Computed values

Compound; Symmetry; Case; Method; Remark; Result
Sc₂CdO₄; R3m; on the lattice of Sc2ZnO4; r2SCAN-L; -; calculated E_gap 2.6 eV
SrSnN₂O₈; C2/m; -; SevenNet-l3i5 (machine-learned potential); -; atomic volume 13 A^3/atom
PdGeSe₄; P2/m; -; r2SCAN+D3(BJ); -; "a 6.258 Å; b-axis length 3.626 Å; cell parameter along the c axis 6.271 Å; mass density 6.105 g/cm^3; mean nearest-neighbour distance 2.506 Å; angle β between the conventional lattice vectors a and c 108.9 deg"
Au2CdHfSe2Te2; Fmm2; -; PBEsol; -; atomic volume 29 A^3/atom
LaY₂Cd₃; P3̄m1; -; r2SCAN; -; formation energy -0.4 eV/atom
MgPb₂SnSe₂S₂; P2/m; -; MACE-MPA-0 (machine-learned potential); -; "Hill shear modulus 21.23 GPa; isotropic Young's modulus in the Voigt–Reuss–Hill (VRH) scheme 55.87 GPa; highest phonon frequency at q = 0 for the cell used in the calculation 220.4 1/cm; polycrystalline Poisson's ratio ν (Hill average) 0.316; polycrystalline longitudinal sound velocity 3.562 km s⁻¹; v_t (polycrystal) 1.848 km s⁻¹"
Mg₂Ti₃Ag; P4/mmm; -; PBEsol+SOC; -; "density of states within about 0.2 eV of the Fermi energy 1.085 states/eV per atom; maximum local spin moment 0.680 Bohr magnetons; magnitude of the largest atomic orbital magnetic moment 0.008 Bohr magnetons"
CuAuAl₂S₄; I4̄; -; PBEsol; doubtful: the cell and its end members may not have kept one structure; energy of mixing ΔE_mix (reference states: CuAlS₂ and AuAlS₂, both in space group I4̄2d) 1.599 meV atom⁻¹